Computed values

## dimer-reconstructed Si(100)-(2×1) surface with each dimer atom capped by one F, etch step (*Ge)2(*GeF)SiF + HF(g) → (*Ge)2SiF2 + *GeHF (HF breaking the Si-Ge dimer bond; Ge in place of three of the site's Si neighbours), 1.18 nm² slab cell
RPBE//r²SCAN+rVV10 results
remark: r2SCAN+rVV10 missed its lab check on barriers
activation energy Ea, referenced to the adsorbed state: 1.32 eV
saddle-point energy relative to the separated reactants: 1.28 eV
transition-state energy relative to the final state, ETS − EFS: 2.13 eV

## (0001) face of beta-Si3N4 bearing 6.0 fluorine atoms and 6.0 NH per square nanometer, ligand transfer F* + HCl → Cl* + HF, which hands Cl to a top Si atom (originally bonded to 3 N and 1 F), 1.50 nm² slab cell
ωB97M-V//r²SCAN+rVV10 with a CCSD(T) cluster correction results
remark: r2SCAN+rVV10 missed its lab check on barriers
activation energy Ea, referenced to the adsorbed state: 2.41 eV
saddle-point energy relative to the separated reactants: 2.15 eV
reverse activation barrier relative to the adsorbed products: 1.71 eV
overall energy barrier, desorption included (largest energy rise from any state to any later state): 2.41 eV

## low-cristobalite SiO2(101) carrying 4.9 single silanol (≡Si–OH) sites per nm², etch step (*O)3ZrF + H2O(g) → (*O)2ZrF(OH)···*OH (H2O adding across the Zr-O back bond; Zr in place of the reacting Si atom), A_cell = 1.63 nm²
r²SCAN+rVV10 results
remark: this method missed its lab check on barriers
forward barrier from the adsorbed state: 0.82 eV
saddle-point energy relative to the separated-reactant asymptote: -0.28 eV
back-reaction barrier: 0.12 eV

## otherwise clean In0.25Ga0.75N(10-10), reaction Mg(C5H5)2(g) + NH2* → NH(MgC5H5)* + C5H6(g) (exchange with a surface group; the two bonds swap partners) at a surface Ga atom, a neighbouring N bears H, 1.39 nm² cell
r²SCAN+rVV10 results
remark: not checked against measurements; a higher saddle may lie on the way; a lower path may exist; crowded by its periodic images; one random arrangement of the alloy; the saddle covers only a later part of the step
reaction barrier referenced to the starting point of the path: 1.78 eV
ΔETS with reactants at infinite separation as reference: -0.96 eV
Ea,rev (from adsorbed products): 0.47 eV

## amorphous Al2O3 surface bearing 7.2 OH groups per nm², reaction Si(nPr)Cl3 → Si(nPr)Cl2* + Cl* (Si(nPr)Cl3 = trichloro(propyl)silane), in-plane cell area 1.11 nm²
rev-vdW-DF2//r²SCAN+rVV10 results
remark: r2SCAN+rVV10 missed its lab check on barriers; includes a surface proton's move; one patch of a glass that a learned potential made; the slab has a lower form
activation energy Ea referenced to the adsorbed state: 0.79 eV

## otherwise Cl-terminated Si(001)-(2×1) with rebonded SB steps, reaction H* + H* → H2(g) (recombinative desorption) at two neighbouring rebonded atoms at a step's foot (Ge-H and Ge-H), in-plane supercell area 4.73 nm²
r²SCAN+rVV10 results
remark: this method missed its lab check on barriers; a state with two lone dangling bonds may have a lower, spin-polarized form
forward reaction barrier, Ea,fwd: 1.67 eV
Ea,rev (from adsorbed products): 0.02 eV
overall activation energy, largest rise from any state to a later one, with desorption included: 1.70 eV

## bare TiN(100), reaction RuO4 → RuO2* + O* + O* (in which further bonds part too), 1.16 nm² cell
RPBE//r²SCAN+rVV10 results
remark: r2SCAN+rVV10 missed its lab check on barriers; a higher saddle may lie on the way; other bonds change too; the adsorbed molecule has a nearly broken bond
activation energy Ea referenced to the adsorbed state: 1.77 eV

## clean 2×1-reconstructed Si(001) surface with one Sb impurity just beneath the reaction site, reaction PH3(g) → PH2* + H* (dissociative adsorption) at the two atoms of one dimer (bare Si and bare Si), in-plane supercell area 2.36 nm²
RPBE//r²SCAN+rVV10 results
remark: r2SCAN+rVV10 missed its lab check on barriers
Ea (relative to the adsorbed state): 0.73 eV
ΔETS with reactants at infinite separation as reference: 0.04 eV
reverse barrier height Eb,rev: 1.59 eV

## a-HfO2 surface, no adsorbates, etch step *HfF3 + HF(g) → *HfF3-F + H (on 1 O) (HF splitting its H-F bond; once the site has reacted with 3 HF), 1.19 nm² slab cell
ωB97M-V//r²SCAN+rVV10 results
remark: not checked against measurements; a higher saddle may lie on the way; a lower path may exist; one patch of a glass that a learned potential made
activation energy Ea, referenced to the adsorbed state: 1.46 eV
saddle-point energy relative to the separated reactants: 0.22 eV

## clean C54-TiSi2(001), reaction Ru(tmm)(CO)3 → Ru(tmm)(CO)2* + CO* (Ru(tmm)(CO)3 = tricarbonyl(trimethylenemethane)ruthenium) at a full inhibitor layer of acetic acid (bound by AcOH → C2H3O2* + H*; 3.2 per nm²), less one molecule per cell,, in-plane cell area 1.57 nm²
rev-vdW-DF2//r²SCAN+rVV10 results
remark: not checked against measurements; a spectator ligand has slipped on or left its metal; from a constrained structure, not a true saddle; its electronic state is in doubt; the slab has a lower form
activation energy Ea referenced to the adsorbed state: 0.63 eV

## Mo (110), bare, reaction BuSH → C4H9S* + H* (by C-H scission; BuSH = butanethiol), in-plane cell area 1.12 nm²
r²SCAN+rVV10 results
remark: this method missed its lab check on barriers
activation energy Ea referenced to the adsorbed state: 0.66 eV
ΔE‡ relative to the separated reactants: -1.40 eV

## Pt (111), bare, reaction MoO2Cl2 → MoO2Cl* + Cl*, in-plane cell area 1.07 nm²
rev-vdW-DF2//r²SCAN+rVV10 results
remark: r2SCAN+rVV10 missed its lab check on barriers; a higher saddle may lie on the way; a lower path may exist; its electronic state is in doubt; the adsorbed molecule has a nearly broken bond
activation energy Ea referenced to the adsorbed state: 0.10 eV

## Ru (0001), bare, reaction APTES → C9H22NO3Si* + H* (by C-H scission; APTES = (3-aminopropyl)triethoxysilane), in-plane cell area 1.01 nm²
optB88-vdW//r²SCAN+rVV10 results
remark: r2SCAN+rVV10 missed its lab check on barriers; crowded by its periodic images
activation energy Ea referenced to the adsorbed state: 0.57 eV
ΔE‡ relative to the separated reactants: -1.68 eV

## AlN(0001), with NH2 on three in four of the top Al atoms and NH3 on the rest, reaction N-H* + MoOF4 → N-MoOF3* + HF, 1.00 nm² cell
rev-vdW-DF2//r²SCAN+rVV10 results
remark: r2SCAN+rVV10 missed its lab check on barriers; an unconfirmed saddle; includes a surface proton's move; other bonds change too; the polar slab has an unscreened field; the saddle may be that of another motion
activation energy Ea referenced to the adsorbed state: 0.62 eV

## Cu (111), bare, reaction SiMe3(NEt2) → C7H18NSi* + H* (by C-H scission; SiMe3(NEt2) = (diethylamino)trimethylsilane), in-plane cell area 0.88 nm²
RPBE//r²SCAN+rVV10 results
remark: r2SCAN+rVV10 missed its lab check on barriers
activation energy Ea referenced to the adsorbed state: 0.73 eV
ΔE‡ relative to the separated reactants: 1.49 eV

## Cu2O(100) with 5.6 bridging OH per nm² (a model of copper's native oxide), reaction RuCp2 → C10H9Ru* + H* (by C-H scission, and then H2O leaves to the gas, taking the surface's OH with it; RuCp2 = bis(cyclopentadienyl)ruthenium), 1.43 nm² cell
HSE06-D3(BJ)//r²SCAN+rVV10 results
remark: r2SCAN+rVV10 missed its lab check on barriers; a lower path may exist
activation energy Ea referenced to the adsorbed state: 1.66 eV
ΔE‡ relative to the separated reactants: 0.72 eV